Relaxed structures from a DFT study of these cases:
- an O vacancy with added F near the interface of amorphous Al2O3 on amorphous SiO2
- an O vacancy near the interface of amorphous Al2O3 on amorphous SiO2

They can include metastable forms and reference structures, such as a clean host or a free molecule. Learned potentials proposed many of the starting structures, and made any amorphous part.

A periodic cell (Al52FO147Si35, charge +1), relaxed in r2SCAN:
235
Lattice="11 0 0 0 11 0 0 0 24.3453" pbc="T T T"
Al 2.33 8.396 0.033
Al 5.314 0.989 0.12
Al 2.429 2.868 0.117
O 2.824 6.311 0.187
Si 7.071 7.37 0.257
O 0.974 1.922 0.395
O 4.133 8.695 0.365
O 3.997 2.112 0.496
Si 8.859 5.123 0.456
Al 5.954 4.757 0.575
O 2.309 10.282 0.594
Al 0.798 0.184 0.77
Al 10.456 2.781 0.892
O 9.395 1.501 1.241
O 7.606 4.317 1.172
O 6.003 6.492 1.172
Al 9.796 7.724 1.221
O 8.036 8.269 1.255
Al 3.76 10.009 1.595
O 5.088 0.16 1.723
O 9.505 6.013 1.699
O 1.772 7.958 1.668
O 2.553 3.654 1.756
Al 2.31 6.284 1.911
O 5.372 4.038 2.053
Al 4.093 2.902 2.167
O 10.841 3.532 2.45
O 0.544 10.802 2.521
Al 8.435 1.235 2.612
O 10.447 8.453 2.623
Al 7.366 9.037 2.837
O 7.449 10.784 2.824
Al 5.353 6.718 2.895
Al 1.182 9.125 2.876
Al 7.06 4.064 3.01
O 1.15 5.522 3.013
O 5.77 8.388 2.99
O 7.003 2.225 3.114
Al 10.233 5.116 3.075
Al 1.453 3.649 3.184
O 3.607 6.407 3.158
O 2.984 9.805 3.161
Al 5.844 0.817 3.253
O 4.303 1.923 3.617
O 8.671 4.373 3.73
Al 0.217 0.789 3.933
O 6.235 5.527 3.911
O 9.529 1.342 4.023
O 1.484 1.984 3.987
O 8.339 8.289 4.094
Al 10.131 7.898 4.335
O 2.717 4.004 4.401
O 10.164 6.165 4.503
O 0.891 8.488 4.526
O 5.446 10.712 4.604
Al 2.884 5.709 4.719
Al 3.767 10.198 4.67
Al 3.049 2.28 4.979
Al 9.332 2.294 5.497
Al 9.066 5.056 5.453
O 0.141 10.803 5.465
O 2.909 0.465 5.583
O 10.638 3.452 5.628
O 3.45 8.713 5.609
Al 6.088 5.828 5.723
O 4.266 5.652 5.785
Al 7.725 8.073 5.758
O 7.849 6.271 5.936
Al 1.775 8.254 5.982
O 8.223 3.529 6.077
O 1.834 6.507 6.136
O 7.861 9.894 6.099
Al 6.408 10.91 6.115
O 5.979 7.619 6.205
O 9.762 8.293 6.232
O 6.418 1.562 6.385
Al 9.578 10.295 6.462
Al 1.508 0.092 6.56
O 3.325 2.929 6.688
O 9.419 1.089 6.782
Al 4.608 8.44 6.891
O 5.943 4.458 7.005
Al 6.94 3.005 7.075
O 9.9 5.438 7.122
Al 4.171 4.51 7.208
O 5.444 9.956 7.168
Al 10.678 3.898 7.319
O 1.598 9.47 7.356
Al 9.825 7.098 7.603
O 1.154 1.344 7.731
O 1.319 4.202 7.798
Al 1.712 5.907 7.876
O 9.933 10.236 8.237
Al 2.339 2.77 8.252
O 3.433 5.889 8.276
Al 10.413 1.099 8.365
O 0.413 7.064 8.464
O 3.915 8.74 8.524
O 9.929 2.855 8.562
O 8.498 7.714 8.671
O 7.148 2.89 8.863
O 4.058 3.621 8.94
Al 5.598 9.713 8.907
Al 2.361 9.38 9
O 7.239 10.482 9.129
Al 8.669 9.463 9.247
F 8.317 5.136 9.389
O 5 0.254 9.617
Al 5.705 3.633 9.583
Al 7.197 6.588 9.59
O 6.11 8.156 9.746
O 5.752 5.372 9.822
Al 8.764 3.304 9.852
O 1.807 2.679 9.966
Al 3.716 5.359 10.037
O 2.434 10.818 10.005
O 1.679 5.512 10.14
O 10.873 0.79 10.198
Al 0.593 6.917 10.25
Al 6.658 0.821 10.257
O 1.867 8.213 10.333
O 8.414 1.462 10.568
Al 1.575 1.189 10.871
O 10.17 3.978 10.945
O 9.13 9.891 10.875
O 5.861 2.519 10.987
Al 4.065 10.854 11.041
Si 9.571 0.395 11.136
O 10.162 7.261 11.117
Al 1.324 3.973 11.2
O 4.096 6.801 11.167
O 7.5 6.913 11.315
Al 5.703 7.768 11.449
O 3.321 4.208 11.543
Si 2.966 7.931 11.553
O 3.989 9.175 11.596
O 7.873 3.849 11.747
O 5.998 0.025 11.799
O 3.117 0.909 12.074
Si 8.92 7.123 12.142
O 0.923 2.255 12.27
Si 6.526 3.136 12.367
Si 9.399 4.29 12.359
O 0.913 4.987 12.613
O 9.923 0.681 12.678
O 2.046 7.434 12.763
O 5.492 4.191 13.025
O 9.187 5.746 12.964
Si 3.845 4.153 13.094
O 6.004 8.24 13.06
O 8.657 8.281 13.227
O 6.921 1.916 13.341
Si 10.715 1.944 13.344
Si 6.277 0.407 13.367
O 9.755 3.23 13.493
Si 1.694 6.014 13.561
Si 3.398 1.173 13.68
O 3.425 2.776 13.857
O 3.164 5.37 13.928
Si 7.252 8.699 13.955
O 4.822 0.516 14.06
O 7.221 10.338 14.098
O 2.308 0.359 14.523
O 0.097 1.58 14.848
O 0.745 6.422 14.779
O 7.18 7.997 15.389
Si 1.146 0.633 15.624
O 0.452 10.29 16.132
Si 0.01 6.545 16.209
O 9.807 5.475 16.43
O 10.362 8.015 16.423
O 1.794 1.393 16.855
Si 6.912 7.944 16.974
Si 10.743 9.353 17.247
O 1.156 6.309 17.306
O 5.438 7.345 17.269
O 7.083 9.495 17.491
O 8.169 1.263 17.634
O 7.844 6.794 17.619
O 1.704 3.78 17.726
Si 8.865 5.555 17.765
O 3.214 8.345 17.933
O 8.184 4.069 17.954
O 9.502 10.082 17.957
Si 8.021 10.679 18.146
Si 1.851 2.257 18.195
Si 1.89 5.277 18.289
O 3.452 5.713 18.26
Si 4.24 7.141 18.306
O 0.704 8.971 18.471
Si 8.006 2.59 18.622
O 3.286 2.02 18.906
O 9.797 6.035 18.999
Si 2.203 8.994 19.01
O 0.733 1.732 19.267
O 6.516 2.346 19.251
O 2.616 10.513 19.272
O 7.4 10.882 19.647
O 1.174 5.283 19.75
Si 3.336 0.776 19.948
O 9.051 2.502 19.881
O 4.724 7.273 19.866
O 4.857 0.396 20.193
Si 6.342 1.011 20.179
Si 10.71 5.748 20.303
O 2.325 8.095 20.349
Si 0.791 1.366 20.866
O 9.804 4.715 21.14
Si 3.649 7.5 21.067
O 2.385 1.189 21.228
O 10.961 0.066 21.329
Si 9.588 3.152 21.279
O 10.97 6.897 21.364
O 6.555 1.428 21.698
O 0.053 2.56 21.664
O 3.344 6.171 21.918
O 4.248 8.615 22.069
O 9.814 8.969 22.17
O 8.53 2.885 22.472
Si 10.946 7.886 22.619
Si 10.036 10.509 22.561
O 8.627 0.278 22.716
Si 7.669 1.565 22.844
O 1.449 8.392 22.925
O 2.433 4.04 23.237
Si 3.383 5.33 23.294
Si 5.015 9.128 23.358
O 5.118 10.698 23.367
O 6.415 8.32 23.517
O 4.909 4.862 23.598
O 7.967 6.19 23.908
O 10.729 10.485 24.007
O 10.444 7.315 24.053
O 6.835 1.757 24.216
O 9.977 4.152 24.268

A periodic cell (Al52FO147Si35, charge +3), relaxed in r2SCAN:
235
Lattice="11 0 0 0 11 0 0 0 24.3453" pbc="T T T"
Al 2.406 8.395 0.018
Al 5.349 1.008 0.116
Al 2.479 2.898 0.111
O 2.869 6.35 0.176
Si 7.112 7.415 0.241
O 4.2 8.72 0.344
O 1.017 1.95 0.363
Si 8.88 5.154 0.437
O 4.048 2.145 0.491
Al 5.983 4.81 0.575
O 2.372 10.299 0.569
Al 0.871 0.209 0.742
Al 10.504 2.812 0.852
O 9.434 1.538 1.216
O 7.636 4.35 1.166
O 6.049 6.543 1.173
Al 9.84 7.761 1.212
O 8.086 8.312 1.236
Al 3.826 10.034 1.579
O 5.147 0.195 1.724
O 9.531 6.046 1.675
O 1.859 7.999 1.664
O 2.598 3.676 1.755
Al 2.368 6.322 1.907
O 5.41 4.089 2.06
Al 4.143 2.933 2.16
O 10.872 3.553 2.428
O 0.62 10.86 2.498
Al 8.495 1.276 2.609
O 10.528 8.508 2.585
Al 7.428 9.09 2.819
O 7.505 10.836 2.809
O 1.151 5.541 2.921
Al 5.41 6.775 2.902
Al 1.274 9.184 2.852
Al 7.089 4.104 3.002
Al 10.29 5.161 3.031
O 5.833 8.442 2.999
O 7.072 2.276 3.126
Al 1.502 3.694 3.181
O 3.66 6.441 3.171
O 3.069 9.866 3.154
Al 5.911 0.86 3.258
O 4.369 1.974 3.618
O 8.719 4.433 3.729
Al 0.296 0.839 3.918
O 6.3 5.573 3.923
O 9.606 1.406 4.002
O 1.544 2.05 3.998
O 8.425 8.369 4.072
Al 10.222 7.978 4.302
O 2.761 4.076 4.402
O 10.217 6.229 4.446
O 0.999 8.521 4.485
Al 3.865 10.265 4.663
O 5.546 10.804 4.66
Al 3.013 5.756 4.762
Al 3.122 2.342 4.984
O 0.251 10.852 5.437
Al 9.385 2.367 5.474
Al 9.162 5.124 5.468
O 3.001 0.529 5.572
O 10.67 3.571 5.59
O 3.559 8.784 5.605
Al 7.793 8.153 5.727
O 4.365 5.704 5.837
Al 6.186 5.889 5.758
O 7.95 6.356 5.899
Al 1.881 8.321 5.953
O 8.306 3.603 6.125
O 1.946 6.567 6.114
O 7.965 9.955 6.116
O 6.065 7.685 6.184
O 9.928 8.39 6.166
Al 6.5 10.975 6.194
Al 9.694 10.365 6.419
O 6.57 1.621 6.544
Al 1.614 0.135 6.554
O 9.537 1.161 6.731
O 3.423 2.993 6.689
Al 4.702 8.505 6.904
O 6.04 4.538 7.021
O 10.046 5.553 7.078
Al 7.035 3.116 7.194
O 5.576 9.981 7.249
Al 10.752 3.978 7.309
Al 4.295 4.53 7.279
O 1.685 9.51 7.337
Al 10.06 7.225 7.535
O 1.263 1.41 7.701
O 1.402 4.24 7.778
Al 1.839 5.938 7.832
O 10.085 10.369 8.195
Al 10.551 1.168 8.321
Al 2.445 2.812 8.264
O 3.52 5.861 8.343
O 9.992 2.896 8.524
O 0.59 7.097 8.457
O 3.972 8.748 8.533
O 8.813 7.974 8.592
F 7.977 5.45 8.756
O 7.177 3.042 9.002
O 4.169 3.591 8.979
Al 2.41 9.389 9.018
Al 5.667 9.636 8.994
Al 8.867 9.646 9.245
O 7.3 10.427 9.285
Al 7.614 6.953 9.386
O 6.18 7.962 9.638
O 5.035 0.17 9.692
Al 8.799 3.083 9.817
Al 5.711 3.634 9.867
O 1.864 2.726 9.956
O 2.448 10.864 9.972
O 10.898 0.919 10.189
Al 3.67 5.366 10.172
O 1.735 5.472 10.188
Al 0.707 6.927 10.265
Al 6.636 0.723 10.432
O 5.548 5.285 10.416
O 1.893 8.267 10.366
O 8.415 1.438 10.636
Al 1.615 1.23 10.851
O 9.722 4.057 10.936
O 9.338 9.925 10.882
O 7.75 6.745 11.116
O 10.282 7.281 11.115
Al 4.036 10.85 11.107
Si 9.663 0.442 11.18
O 5.892 2.419 11.165
O 3.976 6.895 11.156
Al 1.483 3.947 11.285
Al 5.827 6.976 11.255
O 3.285 4.151 11.703
Si 2.934 8.033 11.672
O 3.729 9.358 11.916
O 5.907 10.936 11.894
O 3.09 1.008 12.058
Si 9.028 7.106 12.105
O 0.898 2.357 12.221
O 7.588 3.967 12.263
Si 9.164 4.318 12.449
O 0.865 5.016 12.561
O 10.001 0.731 12.714
Si 6.404 2.986 12.662
O 1.979 7.418 12.803
O 6.015 7.76 12.814
O 9.252 5.802 13.026
O 8.576 8.282 13.108
Si 3.67 4.035 13.307
Si 10.74 2.04 13.36
O 5.281 3.898 13.372
Si 6.123 0.249 13.477
O 6.888 1.699 13.514
O 9.758 3.287 13.513
Si 1.609 6.018 13.576
Si 3.24 1.11 13.703
Si 7.097 8.424 13.806
O 3.09 2.69 14.019
O 4.67 0.51 14.127
O 3.017 5.315 14.055
O 6.897 10.022 14.129
O 2.135 0.196 14.428
O 0.614 6.414 14.756
O 0.131 1.69 14.869
O 7.082 7.729 15.265
Si 1.076 0.602 15.592
O 0.268 10.338 16.138
Si 10.946 6.516 16.206
O 9.758 5.436 16.437
O 10.307 7.986 16.456
O 1.857 1.287 16.802
Si 6.862 7.85 16.853
O 5.381 7.304 17.218
O 1.12 6.263 17.274
Si 10.677 9.337 17.258
O 7.078 9.421 17.317
O 8.127 1.193 17.599
O 7.774 6.735 17.596
O 1.682 3.718 17.664
Si 8.812 5.513 17.757
O 8.154 4.018 17.95
O 3.154 8.26 17.893
O 9.435 9.996 18.033
Si 1.867 2.195 18.117
Si 7.95 10.596 18.079
Si 1.858 5.214 18.234
O 3.422 5.651 18.243
Si 4.205 7.077 18.274
O 0.691 8.988 18.454
Si 7.987 2.527 18.579
O 3.287 1.998 18.875
O 9.733 6.028 18.997
Si 2.194 8.975 18.975
O 0.733 1.665 19.184
O 6.506 2.286 19.232
O 2.671 10.481 19.19
O 7.289 10.773 19.564
O 1.131 5.23 19.695
O 9.041 2.445 19.839
O 4.704 7.256 19.822
Si 3.328 0.754 19.912
Si 6.323 0.947 20.152
O 4.83 0.388 20.255
Si 10.692 5.726 20.266
O 2.328 8.116 20.344
Si 0.782 1.344 20.786
Si 3.666 7.516 21.046
O 9.771 4.689 21.094
O 2.354 1.129 21.18
Si 9.593 3.119 21.215
O 10.899 0.089 21.286
O 10.994 6.841 21.363
O 0.08 2.567 21.575
O 6.626 1.387 21.654
O 3.357 6.194 21.906
O 4.29 8.628 22.041
O 9.882 8.951 22.146
O 8.588 2.82 22.444
Si 0.002 7.855 22.597
Si 10.057 10.498 22.552
O 8.624 0.204 22.756
Si 7.703 1.521 22.835
O 1.495 8.383 22.913
O 2.464 4.071 23.235
Si 3.418 5.358 23.282
Si 5.063 9.155 23.325
O 5.153 10.727 23.348
O 6.469 8.359 23.489
O 4.944 4.898 23.593
O 7.997 6.224 23.891
O 10.487 7.332 24.04
O 10.789 10.505 23.978
O 6.873 1.765 24.193
O 9.989 4.175 24.236

A periodic cell (Al52FO147Si35, net moment 1 μB), relaxed in r2SCAN:
235
Lattice="11 0 0 0 11 0 0 0 24.3453" pbc="T T T"
Al 5.429 1.057 0.091
Al 2.483 2.843 0.064
O 0.933 2.019 0.231
O 3.043 6.105 0.337
Si 7.061 7.464 0.273
O 3.989 8.939 0.257
O 4.101 2.16 0.437
Si 8.836 5.228 0.454
Al 5.947 4.844 0.605
O 2.209 10.602 0.64
Al 10.504 2.912 0.836
Al 0.511 0.388 0.86
O 7.606 4.4 1.173
O 6.01 6.573 1.192
Al 9.847 7.791 1.187
O 8.088 8.36 1.213
O 9.677 1.428 1.261
O 1.823 8.133 1.556
Al 3.726 10.232 1.558
O 5.162 0.245 1.7
O 2.548 3.503 1.74
O 9.49 6.1 1.693
Al 2.372 6.465 1.887
Al 4.134 2.911 2.14
O 5.379 4.088 2.063
O 10.853 3.6 2.421
Al 8.55 1.296 2.594
O 10.523 8.518 2.577
O 0.534 10.899 2.595
Al 7.448 9.121 2.806
O 7.539 10.866 2.778
O 1.172 5.597 2.852
Al 5.386 6.833 2.935
O 5.853 8.489 2.946
Al 1.237 9.24 2.854
Al 7.085 4.148 3.022
Al 10.269 5.2 3.039
O 7.098 2.295 3.051
Al 1.498 3.75 3.142
O 3.036 9.945 3.139
Al 5.934 0.887 3.247
O 3.624 6.585 3.205
O 4.37 1.974 3.614
O 8.705 4.457 3.726
O 6.246 5.593 3.912
Al 0.274 0.903 4.001
O 9.581 1.45 4.036
O 1.519 2.114 4.027
O 8.435 8.387 4.054
O 2.788 4.132 4.338
Al 10.223 7.979 4.308
O 10.245 6.242 4.464
O 0.991 8.558 4.473
O 5.543 10.803 4.621
Al 3.845 10.311 4.658
Al 2.998 5.812 4.753
Al 3.099 2.396 4.974
Al 9.35 2.401 5.516
Al 9.142 5.144 5.45
O 0.239 10.887 5.482
O 2.984 0.571 5.576
O 10.649 3.58 5.622
O 3.52 8.833 5.591
Al 7.764 8.158 5.69
Al 6.158 5.912 5.751
O 4.327 5.767 5.861
O 7.921 6.374 5.873
O 6.012 7.745 5.978
Al 1.85 8.364 5.958
O 8.264 3.638 6.125
O 1.915 6.608 6.108
O 7.962 9.957 6.09
O 9.937 8.412 6.171
Al 6.495 10.966 6.166
O 6.545 1.617 6.451
Al 9.677 10.381 6.454
Al 1.606 0.18 6.583
O 3.354 3.045 6.663
O 9.497 1.176 6.761
Al 4.695 8.491 6.859
O 5.99 4.513 6.974
O 9.995 5.581 7.09
Al 6.991 3.092 7.152
O 5.57 9.965 7.211
Al 10.708 4.01 7.328
Al 4.251 4.561 7.267
O 1.668 9.55 7.344
Al 10.03 7.248 7.546
O 1.228 1.442 7.728
O 1.357 4.282 7.793
Al 1.809 5.969 7.821
O 10.052 10.37 8.225
Al 2.397 2.857 8.272
Al 10.496 1.2 8.36
O 3.473 5.865 8.361
O 0.581 7.142 8.443
O 9.971 2.932 8.547
O 3.955 8.747 8.488
O 8.806 7.917 8.651
O 7.13 3.023 8.947
O 4.12 3.575 8.937
Al 2.417 9.413 9.006
Al 5.678 9.655 8.964
Al 7.474 6.787 9.232
O 7.311 10.484 9.18
Al 8.825 9.602 9.263
F 8.517 5.1 9.351
O 5.042 0.207 9.623
O 6.176 8.092 9.731
Al 8.796 3.359 9.839
Al 5.672 3.66 9.777
O 1.807 2.76 9.971
O 2.466 10.893 9.957
O 10.911 0.904 10.209
Al 3.618 5.386 10.183
O 1.676 5.518 10.23
Al 0.684 6.976 10.246
Al 6.674 0.794 10.304
O 5.527 5.305 10.365
O 1.88 8.309 10.364
O 8.43 1.504 10.569
Al 1.625 1.252 10.855
O 9.262 9.966 10.896
O 10.141 3.925 11.03
O 5.88 2.446 11.076
O 7.697 6.754 11.058
O 3.971 6.925 11.143
O 10.27 7.282 11.126
Al 4.075 10.877 11.055
Si 9.622 0.488 11.153
Al 5.827 7.066 11.227
Al 1.293 3.983 11.268
O 3.273 4.179 11.641
Si 2.935 8.064 11.659
O 5.966 10.979 11.802
O 7.829 3.827 11.922
O 3.729 9.397 11.89
O 3.167 1.059 12.009
Si 8.97 7.076 12.043
O 0.941 2.277 12.303
Si 9.366 4.27 12.433
Si 6.522 3.029 12.487
O 9.928 0.75 12.708
O 0.906 4.962 12.699
O 1.994 7.432 12.796
O 5.986 7.789 12.828
O 9.219 5.759 12.966
O 8.564 8.223 13.102
O 5.442 4.02 13.177
Si 3.797 4.099 13.189
Si 6.202 0.293 13.377
O 6.947 1.764 13.406
Si 10.743 1.985 13.39
Si 3.341 1.173 13.642
O 9.784 3.262 13.598
Si 1.707 6.015 13.586
Si 7.094 8.442 13.788
O 3.292 2.755 13.969
O 3.177 5.374 13.983
O 4.758 0.532 14.061
O 6.967 10.067 14.051
O 2.233 0.27 14.383
O 0.798 6.423 14.834
O 0.122 1.59 14.895
O 7.058 7.787 15.27
Si 1.169 0.57 15.568
O 0.435 10.259 16.113
Si 0.07 6.482 16.25
O 9.875 5.4 16.439
O 10.418 7.944 16.498
O 1.95 1.271 16.771
Si 6.911 7.825 16.872
O 5.468 7.212 17.289
Si 10.779 9.319 17.254
O 1.198 6.195 17.356
O 7.129 9.392 17.363
O 7.887 6.719 17.542
O 8.193 1.176 17.57
Si 8.907 5.493 17.746
O 1.701 3.633 17.751
O 8.244 3.996 17.928
O 3.202 8.14 17.881
O 9.521 10.006 17.972
Si 1.922 2.095 18.139
Si 8.027 10.584 18.069
Si 1.916 5.131 18.313
O 3.489 5.544 18.305
Si 4.263 6.987 18.312
O 0.773 9.017 18.478
Si 8.069 2.505 18.561
O 3.344 1.925 18.897
O 9.808 5.991 19.006
Si 2.284 8.901 18.961
O 0.814 1.435 19.158
O 6.583 2.286 19.204
O 2.882 10.368 19.155
O 7.398 10.789 19.568
O 9.128 2.393 19.816
O 1.173 5.149 19.761
Si 3.431 0.663 19.915
O 4.734 7.192 19.867
Si 6.432 0.969 20.157
O 4.944 0.402 20.287
Si 10.72 5.649 20.301
O 2.354 8.047 20.334
Si 0.86 1.25 20.79
O 9.762 4.625 21.108
Si 3.69 7.505 21.081
O 2.424 0.971 21.175
Si 9.73 3.04 21.19
O 10.911 0.112 21.423
O 0.282 2.617 21.406
O 0.041 6.756 21.398
O 6.764 1.434 21.642
O 3.405 6.239 22.017
O 4.308 8.716 21.964
O 9.899 8.879 22.107
O 8.892 2.583 22.49
Si 0.019 7.806 22.595
Si 10.053 10.393 22.607
O 8.586 0.019 22.831
Si 7.816 1.434 22.843
O 1.497 8.415 22.861
O 2.564 4.007 23.175
Si 3.502 5.303 23.337
Si 4.984 9.244 23.301
O 5.171 10.811 23.294
O 5.06 4.846 23.517
O 6.348 8.406 23.568
O 7.963 6.3 23.902
O 10.528 7.296 24.05
O 10.769 10.332 24.059
O 7.001 1.73 24.206
O 9.918 4.237 24.234
Al 2.162 8.908 24.333

A periodic cell (Al52FO147Si35, net moment 1 μB), relaxed in r2SCAN:
235
Lattice="11 0 0 0 11 0 0 0 24.3453" pbc="T T T"
Al 2.353 8.442 0.031
Al 5.327 1.001 0.128
Al 2.449 2.888 0.122
O 2.853 6.321 0.203
Si 7.091 7.393 0.258
O 0.986 1.946 0.374
O 4.157 8.707 0.352
O 4.015 2.127 0.497
Si 8.866 5.141 0.459
Al 5.966 4.784 0.593
O 2.357 10.312 0.596
Al 0.84 0.211 0.77
Al 10.47 2.804 0.889
O 9.403 1.526 1.228
O 7.616 4.336 1.179
O 6.029 6.518 1.182
Al 9.825 7.741 1.223
O 8.069 8.301 1.233
Al 3.814 10.011 1.612
O 5.122 0.187 1.733
O 9.508 6.034 1.698
O 1.821 8.007 1.667
O 2.571 3.66 1.755
Al 2.336 6.331 1.924
O 5.384 4.055 2.059
Al 4.108 2.917 2.176
O 10.856 3.55 2.446
O 0.59 10.858 2.521
Al 8.463 1.28 2.619
O 10.494 8.5 2.598
Al 7.398 9.086 2.809
O 7.478 10.829 2.817
Al 5.382 6.776 2.917
O 5.788 8.456 2.913
Al 1.231 9.178 2.874
Al 7.067 4.099 3.033
O 1.147 5.55 2.958
O 7.026 2.261 3.13
Al 10.245 5.138 3.073
Al 1.476 3.703 3.182
O 3.631 6.462 3.178
O 3.029 9.854 3.173
Al 5.874 0.847 3.278
O 4.328 1.948 3.628
O 8.685 4.395 3.744
Al 0.253 0.847 3.938
O 6.241 5.558 3.916
O 9.563 1.4 4.017
O 1.512 2.05 4
O 8.381 8.34 4.054
Al 10.181 7.947 4.317
O 2.763 4.069 4.379
O 10.184 6.212 4.474
O 0.952 8.516 4.498
O 5.491 10.759 4.646
Al 3.806 10.249 4.694
Al 2.956 5.759 4.758
Al 3.074 2.338 4.994
O 0.201 10.851 5.447
Al 9.338 2.367 5.49
Al 9.099 5.111 5.465
O 2.945 0.522 5.589
O 10.636 3.546 5.61
O 3.48 8.772 5.624
Al 7.729 8.123 5.7
Al 6.122 5.877 5.754
O 4.292 5.728 5.859
O 7.883 6.338 5.9
O 5.973 7.71 5.97
Al 1.809 8.313 5.981
O 8.248 3.591 6.135
O 1.874 6.555 6.115
O 7.922 9.925 6.09
O 9.884 8.377 6.172
Al 6.453 10.926 6.181
Al 9.637 10.354 6.439
O 6.495 1.576 6.471
Al 1.548 0.142 6.573
O 9.472 1.147 6.745
O 3.328 2.99 6.683
Al 4.663 8.434 6.884
O 5.955 4.471 6.971
O 9.963 5.539 7.096
Al 6.961 3.052 7.151
O 5.534 9.915 7.221
Al 10.678 3.967 7.321
Al 4.214 4.523 7.268
O 1.617 9.518 7.349
Al 9.984 7.21 7.546
O 1.185 1.404 7.724
O 1.324 4.239 7.795
Al 1.768 5.928 7.833
O 10.004 10.341 8.215
Al 2.36 2.815 8.278
Al 10.453 1.167 8.355
O 3.439 5.842 8.355
O 0.538 7.112 8.437
O 9.931 2.898 8.544
O 3.91 8.723 8.505
O 8.756 7.885 8.643
O 7.089 2.991 8.949
O 4.076 3.56 8.95
Al 2.373 9.394 9.01
Al 5.629 9.633 8.975
Al 7.423 6.759 9.23
O 7.263 10.464 9.182
F 8.464 5.074 9.339
Al 8.774 9.575 9.252
O 4.992 0.189 9.627
O 6.133 8.069 9.733
Al 8.755 3.332 9.832
Al 5.637 3.641 9.775
O 1.767 2.728 9.977
O 2.421 10.871 9.967
O 10.865 0.874 10.206
Al 3.581 5.358 10.177
O 1.636 5.491 10.214
Al 0.643 6.951 10.24
Al 6.626 0.78 10.3
O 5.49 5.286 10.363
O 1.835 8.285 10.363
O 8.384 1.48 10.568
Al 1.575 1.224 10.865
O 9.217 9.937 10.884
O 10.095 3.904 11.023
Si 9.573 0.459 11.146
O 5.831 2.432 11.079
O 7.654 6.728 11.055
O 3.926 6.897 11.145
O 10.227 7.253 11.114
Al 4.03 10.859 11.065
Al 5.784 7.045 11.227
Al 1.253 3.959 11.265
O 3.224 4.163 11.644
Si 2.892 8.04 11.656
O 5.917 10.971 11.803
O 7.782 3.814 11.916
O 3.689 9.371 11.888
O 3.111 1.026 12.032
Si 8.929 7.053 12.034
O 0.889 2.253 12.306
Si 9.32 4.251 12.426
Si 6.473 3.023 12.486
O 9.875 0.721 12.7
O 0.853 4.945 12.687
O 1.943 7.414 12.792
O 5.95 7.782 12.819
O 9.176 5.74 12.962
O 8.531 8.21 13.085
O 5.395 4.02 13.174
Si 3.749 4.092 13.192
Si 6.162 0.287 13.377
O 6.899 1.76 13.408
Si 10.684 1.957 13.385
O 9.732 3.239 13.59
Si 1.643 6.001 13.582
Si 3.303 1.161 13.662
Si 7.064 8.438 13.77
O 3.257 2.746 13.973
O 3.112 5.36 13.987
O 6.941 10.062 14.036
O 4.722 0.516 14.07
O 2.207 0.284 14.446
O 0.711 6.416 14.814
O 0.047 1.553 14.89
O 7.032 7.786 15.252
Si 1.114 0.586 15.604
Si 10.982 6.517 16.229
O 0.43 10.255 16.161
O 9.801 5.424 16.448
O 10.316 7.978 16.462
O 1.824 1.347 16.81
Si 6.863 7.866 16.847
O 5.394 7.313 17.25
O 1.128 6.291 17.333
Si 10.714 9.319 17.266
O 7.097 9.436 17.314
O 7.797 6.744 17.547
O 8.135 1.22 17.586
O 1.7 3.749 17.706
Si 8.831 5.528 17.755
O 3.178 8.314 17.929
O 8.162 4.035 17.955
O 9.473 10.052 17.971
Si 1.857 2.218 18.146
Si 7.975 10.619 18.055
Si 1.861 5.242 18.291
O 3.422 5.688 18.293
Si 4.213 7.117 18.302
O 0.672 8.945 18.5
Si 7.989 2.54 18.588
O 3.288 1.989 18.872
O 9.74 6.052 18.997
Si 2.18 8.97 19.012
O 0.735 1.688 19.217
O 6.504 2.292 19.228
O 2.604 10.489 19.259
O 7.313 10.787 19.542
O 1.115 5.229 19.74
O 9.041 2.444 19.844
Si 3.321 0.757 19.928
O 4.717 7.272 19.854
Si 6.33 0.947 20.141
O 4.832 0.374 20.207
Si 10.663 5.732 20.29
O 2.322 8.086 20.359
Si 0.785 1.365 20.826
O 9.728 4.697 21.097
Si 3.658 7.508 21.068
O 2.374 1.187 21.201
Si 9.573 3.126 21.231
O 10.951 0.082 21.323
O 10.966 6.848 21.381
O 0.064 2.588 21.591
O 6.615 1.336 21.653
O 3.366 6.184 21.929
O 4.272 8.633 22.052
O 9.862 8.957 22.166
O 8.552 2.832 22.445
Si 10.977 7.861 22.621
Si 10.069 10.496 22.572
O 8.647 0.228 22.759
Si 7.688 1.519 22.828
O 1.481 8.375 22.917
O 2.459 4.055 23.237
Si 3.406 5.347 23.31
Si 5.035 9.142 23.348
O 5.13 10.712 23.368
O 6.434 8.334 23.508
O 4.935 4.881 23.603
O 7.982 6.21 23.905
O 10.79 10.483 24.003
O 10.479 7.313 24.06
O 6.841 1.76 24.18
O 9.974 4.166 24.257
